Computed values

When Nb2SSeTe2 (P3m1) (P3m1 order with 10% unlike pairs) is calculated with optPBE-vdW (remark: doubtful: it includes the strain energy of another functional's geometry), the energy relative to the P3m1 ordering with 0% unlike pairs is -2.548 meV atom⁻¹.
When WMo$_2$S$_2$Se$_2$Te$_2$ (P3m1) (P3m1 ordered phase, 8% dissimilar pairs) is calculated with DFT (LDA) (remark: doubtful: it includes the strain energy of another functional's geometry), the energy relative to the P3m1 ordering with 0% unlike pairs is -1.301 meV atom⁻¹.
When Ta$_3$NbW$_2$C$_3$ (P3m1) (P3m1 ordered phase, 25% dissimilar pairs) is calculated with PET-OMAD-S (machine-learned potential), the energy relative to the P3m1 ordering with 0% unlike pairs is -18.25 meV atom⁻¹.
We ran Hartree-Fock on Rb2SnPbAsBi (Pm) (remark: doubtful: it includes the strain energy of another functional's geometry) and found that its energy relative to the P3m1 ordering with 0% unlike pairs is -1.358 meV atom⁻¹.
We ran PET-OMAD-S+D3(BJ) (machine-learned potential) on W$_3$S$_2$Se$_2$Te$_2$ (P3m1) (P3m1 ordered phase, 8% dissimilar pairs) and found that its energy relative to the P3m1 ordering with 0% unlike pairs is -6.792 meV atom⁻¹.
When ordered W$_{0.25}$Mo$_{0.75}$SSe$_{0.5}$Te$_{0.5}$ (P3m1) (P3m1 ordered phase, 8% dissimilar pairs) is calculated with DFT (LDA) (remark: doubtful: it includes the strain energy of another functional's geometry), the energy relative to the P3m1 ordering with 0% unlike pairs is -1.131 meV atom⁻¹.